First-principles data

crystal, space group, system, theory, remark, result
AlB2-type ScB₂, -, "+2% uniaxial strain along [11-20], other dimensions held", DFT-PBEsol, -, mean nearest-neighbour (NN) spacing 2.038 Å; distance from scandium to the closest atom in its first coordination shell 2.510 Å; longest Sc bond length in the first coordination shell 2.528 Å
perovskite NaMgF₃, Pnma, "+2.25% biaxial strain in the (001) plane, other dimensions held", DFT (r2SCAN), -, mean nearest-neighbour (NN) spacing 2.062 Å; distance from magnesium to the closest atom in its first coordination shell 1.995 Å; longest Mg bond length in the first coordination shell 2.014 Å
SnSSe, -, sheet, DFT (LDA), -, mean nearest-neighbour (NN) spacing 2.596 Å; thickness d from the bottommost to the topmost atom 3.204 Å; a-axis length 3.693 Å; lattice constant b 6.385 Å; average distance from the Sn site to its 6 nearest neighbors 2.621 Å
GaAlN₂, R3m, +4.5% shear strain between [11-20] and [1-100], DFT-PBEsol, -, mean nearest-neighbour (NN) spacing 1.899 Å; distance from nitrogen to the closest atom in its first coordination shell 1.888 Å; longest N bond length in the first coordination shell 1.956 Å
Pb₂ZrTiO₆, Fm3̄m, on the lattice of Ba2ZrTiO6, DFT-PBEsol, -, mean nearest-neighbour (NN) spacing 2.173 Å; average distance from the Pb site to its 12 nearest neighbors 2.883 Å
Sn₄SeTe₇, P3m1, on the lattice of W4SeTe7, rev-vdW-DF2, -, mean nearest-neighbour (NN) spacing 3.006 Å; average distance from the Sn site to its 6 nearest neighbors 3.027 Å
SnO₂, P4₂/nmc, -, DFT-PBEsol, doubtful, mean nearest-neighbour (NN) spacing 2.034 Å; average distance from the Sn site to its 4 nearest neighbors 2.034 Å
CdCl₂, P6₃mc, on the lattice of CdBr2, PBE+D3(BJ), -, mean nearest-neighbour (NN) spacing 2.692 Å; average distance from the Cl site to its 3 nearest neighbors 2.692 Å
Pt₅Rh₃, I4/mmm, "+1% biaxial strain in the (001) plane, other dimensions held", DFT-PBEsol, -, mean nearest-neighbour (NN) spacing 2.747 Å; distance from platinum to the closest atom in its first coordination shell 2.747 Å; longest Pt bond length in the first coordination shell 2.763 Å
Ga₂SbBN₄, P6̄m2, on the lattice of Ga2AlBN4, rev-vdW-DF2, -, mean nearest-neighbour (NN) spacing 1.772 Å; average distance from the Sb site to its 3 nearest neighbors 1.767 Å
orthorhombic GeS, Pnma, "+2% uniaxial strain along [001], other dimensions held", rev-vdW-DF2, -, mean nearest-neighbour (NN) spacing 2.463 Å; distance from germanium to the closest atom in its first coordination shell 2.463 Å; longest Ge bond length in the first coordination shell 2.467 Å
BaPbTeSe, R3m, "+1% uniaxial strain along [0001], other dimensions held", DFT-PBE, -, mean nearest-neighbour (NN) spacing 3.262 Å; distance from lead to the closest atom in its first coordination shell 3.252 Å; longest Pb bond length in the first coordination shell 3.276 Å
rock-salt InN, -, +0.75% shear strain between [110] and [001], DFT-PBEsol, -, mean nearest-neighbour (NN) spacing 2.320 Å; distance from nitrogen to the closest atom in its first coordination shell 2.320 Å; longest N bond length in the first coordination shell 2.320 Å
In3GaP2As2, Cm, "+1.6% biaxial strain in the (010) plane, other dimensions held", DFT-PBE, -, mean nearest-neighbour (NN) spacing 2.552 Å; distance from arsenic to the closest atom in its first coordination shell 2.556 Å; longest As bond length in the first coordination shell 2.699 Å
Pd3Ag3Sn2, Pmm2, "-2.4% biaxial strain in the (100) plane, other dimensions held", DFT (r2SCAN), -, mean nearest-neighbour (NN) spacing 2.783 Å; distance from silver to the closest atom in its first coordination shell 2.757 Å; longest Ag bond length in the first coordination shell 2.937 Å
Sc₄AlGaN₆, C2/m, on the lattice of Sc4AlInN6, DFT-PBE, -, mean nearest-neighbour (NN) spacing 2.213 Å; average distance from the Ga site to its 6 nearest neighbors 2.215 Å
VTaC₂, P6̄, "+2.4% biaxial strain in the (11-20) plane, other dimensions held", DFT-PBE, -, mean nearest-neighbour (NN) spacing 2.100 Å; distance from tantalum to the closest atom in its first coordination shell 2.182 Å; longest Ta bond length in the first coordination shell 2.231 Å
TiZrGe₂O₈, I4̄m2, on the lattice of HfZrGe2O8, DFT-PBEsol, -, mean nearest-neighbour (NN) spacing 1.824 Å; average distance from the Ti site to its 8 nearest neighbors 2.156 Å
Sc₃GaAl₂N₆, Cm, +3.38% shear strain between [100] and [001], DFT-PBEsol, -, mean nearest-neighbour (NN) spacing 1.957 Å; distance from scandium to the closest atom in its first coordination shell 2.031 Å; longest Sc bond length in the first coordination shell 2.167 Å
Sn4SSeTe6, Pm, on the lattice of Mo4SSeTe6, rev-vdW-DF2, -, mean nearest-neighbour (NN) spacing 2.797 Å; average distance from the Sn site to its 6 nearest neighbors 2.991 Å
CdS, P63mc, +3.6% shear strain between [11-20] and [1-100], DFT-PBE, -, mean nearest-neighbour (NN) spacing 2.565 Å; distance from cadmium to the closest atom in its first coordination shell 2.564 Å; longest Cd bond length in the first coordination shell 2.574 Å
SiO2, Pna21, +2.25% shear strain between [100] and [010], DFT-PBE, -, mean nearest-neighbour (NN) spacing 1.626 Å; distance from silicon to the closest atom in its first coordination shell 1.625 Å; longest Si bond length in the first coordination shell 1.628 Å
Ga4Te2SeS, -, "sheet, +2.4% biaxial strain in its plane", DFT (LDA), -, mean nearest-neighbour (NN) spacing 2.458 Å; thickness d from the bottommost to the topmost atom 5.030 Å; distance from tellurium to the closest atom in its first coordination shell 2.623 Å; longest Te bond length in the first coordination shell 2.667 Å
SrCuSb, P6₃/mmc, "+3% biaxial strain in the (0001) plane, other dimensions held", DFT (r2SCAN), -, mean nearest-neighbour (NN) spacing 2.951 Å; distance from antimony to the closest atom in its first coordination shell 2.684 Å; longest Sb bond length in the first coordination shell 2.684 Å